| compound | symmetry | system | theory | remark | result |
|---|---|---|---|---|---|
| RbKAlF5 | Pmmm | - | vdW-DF3-opt2 | doubtful | direction-averaged hole mass mh (harmonic mean) 4.316 m0 |
| AgCaCoH6 | F-43m | - | M11-L | doubtful | direction-averaged hole mass mh (harmonic mean) 1.278 m0 |
| ordered NaLaSe1.5S0.5 | Cm, No. 8 | - | PBEsol+D3(BJ) | - | direction-averaged hole mass mh (harmonic mean) 0.929 m0; ΔE_mix vs. R-3m NaLaSe2 and R-3m NaLaS2 2.825 meV per atom |
| SnPbScI7 | Cm, No. 8 | - | DFT-PBEsol | doubtful | direction-averaged hole mass mh (harmonic mean) 1.162 m0 |
| Cd2Mg5O7 | R3m, No. 160 | - | mTASK | - | direction-averaged hole mass mh (harmonic mean) 1.376 m0 |
| ordered Cd0.5Zn0.5Sn0.5Ge0.5Se2 | Pm, No. 6 | - | DFT-r2SCAN | - | direction-averaged hole mass mh (harmonic mean) 0.585 m0 |
| Ca4Sc4Ga2O13 | I-42m, No. 121 | - | DFT-PBEsol | doubtful | direction-averaged hole mass mh (harmonic mean) 5.748 m0 |
| Mg2ScAl3O8 | R-3m, No. 166 | - | DFT-r2SCAN | doubtful | direction-averaged hole mass mh (harmonic mean) 1.848 m0 |
| PbZn3STe3 | R3m | - | HLE17 | - | direction-averaged hole mass mh (harmonic mean) 0.414 m0 |
| In3Ga2Al2N7 | I-4m2, No. 119 | - | DFT (LDA) | - | direction-averaged hole mass mh (harmonic mean) 0.378 m0 |
| ordered Ga0.8Al0.2P0.6As0.4 | R3m, No. 160 | - | rMGGAC | - | direction-averaged hole mass mh (harmonic mean) 0.265 m0 |
| TiAs2O6F2 | P-3 | - | MS1 | doubtful | direction-averaged hole mass mh (harmonic mean) 4.075 m0 |
| CsGeSbI6 | P312 | - | TASK | doubtful | direction-averaged hole mass mh (harmonic mean) 8.659 m0 |
| perovskite YGaO3 | Pnma | - | DFT (LDA) | - | direction-averaged hole mass mh (harmonic mean) 1.142 m0 |
| CsKAgSb | Ama2, No. 40 | - | DFT-PBEsol | doubtful | direction-averaged hole mass mh (harmonic mean) 2.737 m0 |
| KBi2NbO6 | C2/m, No. 12 | - | DFT-PBEsol | - | direction-averaged hole mass mh (harmonic mean) 1.948 m0; shear modulus (VRH average) 30.09 GPa; Young's modulus E in the Hill approximation 76.72 GPa; Poisson's ratio (Hill) 0.275; longitudinal wave velocity of the polycrystalline aggregate 3.728 km s⁻¹ |
| Al6As5Sb | P-4m2, No. 115 | - | r2SCAN+rVV10 | doubtful | direction-averaged hole mass mh (harmonic mean) 0.299 m0 |
| Al6PSb5 | P3m1, No. 156 | - | TASK | - | direction-averaged hole mass mh (harmonic mean) 0.302 m0 |
| Pb3MgS4 | R-3m | - | DFT-PBEsol | doubtful: the gap is so narrow that the bands may be inverted | direction-averaged hole mass mh (harmonic mean) 0.179 m0 |
| SrPb2SnTe4 | P4/mmm | - | mBEEF | - | direction-averaged hole mass mh (harmonic mean) 0.145 m0 |
| ordered Sc0.5Al0.5N | R3m, No. 160 | in the GaAlN2 lattice | DFT-PBEsol | - | direction-averaged hole mass mh (harmonic mean) 3.063 m0 |
| ordered BaGaTa0.5Nb0.5O5 | P-1, No. 2 | - | DFT-r2SCAN | - | direction-averaged hole mass mh (harmonic mean) 2.470 m0; ω_max(Γ) of the simulation cell 878.7 1/cm |
| Pb4GeS4Se | R3m | - | DFT-r2SCAN | - | direction-averaged hole mass mh (harmonic mean) 0.167 m0 |
| Lu2MoO6 | I-42m | - | rev-vdW-DF2+U | doubtful | direction-averaged hole mass mh (harmonic mean) 2.025 m0 |